Within HSE06 ΔSCF on r²SCAN+rVV10 geometries, a C atom (in C2H2; bonded to H and C, and to O of the surface) of reacted C2H2 (inserted into a surface Si-O bond) on amorphous SiO2 surface at a coverage of 4.1 OH per nm² (coverage 0.69 per nm²) (remark: not checked against measurements; one small patch, and a learned potential made the glass; the surface is metastable, as it has a lower form; other products may be lower) is found to have a C 1s core-level shift with respect to C bound to H and another C in gaseous C2H2 of 1.25 eV.
Within PBEsol ΔSCF on r²SCAN+rVV10 geometries, a C atom (in CH2O; bonded to 2 H and O, and to Ru of the surface) of the adsorbed product of the step OMe* → H2C=O* + H* (earlier: OMe is adsorbed alone) on bare Ru(0001) (coverage 0.99 per nm²) (remark: not checked against measurements; the product may have lower forms) is found to have a core-level C 1s binding-energy shift (relative to C bonded to 3 H and O in gaseous MeOH, after adding the adsorbate-free surface's work function) of -2.91 eV.